Calculated properties

Task: estimate the DFT (LDA) result for the (001) orthorhombic Sr2Pb surface (Pnma) (5.0 Å film) (remark: doubtful: so small a gap may close between the k-points).
Answer: calculated band gap 0.09 eV

Task: estimate the DFT-HSE06 result for monoclinic Cs3TlK4S4 (Pm).
Answer: calculated band gap 3.05 eV

Task: estimate the rev-vdW-DF2 result for the (110) tetragonal Pt5Zn4Ga surface (P4/mmm) (8.0 Å film).
Answer: calculated band gap 0.00 eV

Q: What does DFT-HSE06 give for the (10-10) trigonal tantalum hemicarbide surface (P-31m) (12.4 Å film)?
A: The calculated band gap is 0.00 eV.
Measurements on bulk Ta2C (hexagonal L'3 type, P63/mmc) find a band gap of 0 eV (a metal, no gap).

Task: estimate the DFT-PBEsol result for orthorhombic Zr3Ni4Ge4 (Immm).
Answer: calculated band gap 0.00 eV

Task: estimate the HSEsol+SOC result for monoclinic ordered Rb0.5K0.25Na0.25PbSb (Cm).
Answer: calculated band gap 0.24 eV

Task: estimate the HSEsol+SOC result for the (10-10) surface of Sc6RuP2 (P-62m) (12.4 Å film).
Answer: calculated band gap 0.00 eV

Task: estimate the HSEsol result for monoclinic hafnium triselenide (P21/m).
Answer: calculated band gap 0.99 eV
Experimentally, it has an optical gap of 1.02 eV (ZrSe3 type, diffuse reflectance spectroscopy).

Q: What does DFT-HSE06 give for rhombohedral CdZn2S3 (R3m)?
A: The calculated band gap is 2.63 eV.

Q: What does DFT-HSE06 give for tetragonal hafnium germanate (P-421m)?
A: The calculated band gap is 4.42 eV.

Task: estimate the DFT-HSE06 result for W5Si3-type pentavanadium trisilicide.
Answer: calculated band gap 0.00 eV
Experimentally, it has a band gap of 0 eV (metallic, no gap).

Q: What does DFT-HSE06 give for the (11-20) rhombohedral Cs4ZnAs2 surface (R-3m) (6.2 Å film)?
A: The calculated band gap is 0.91 eV.

Q: What does DFT-r2SCAN give for orthorhombic Hf3TaNi2 (Fmm2)?
A: The calculated band gap is 0.00 eV.

Task: estimate the DFT-HSE06 result for the (010) monoclinic Ga4N3As surface (Cm) (5.0 Å film).
Answer: calculated band gap 1.83 eV

Task: estimate the PBEsol+DMFT result for orthorhombic TiTa2Ge6 (C222).
Answer: calculated band gap 0.00 eV

Q: What does PBEsol+DMFT give for trigonal CoAu2AgIn (P3m1)?
A: The calculated band gap is 0.00 eV.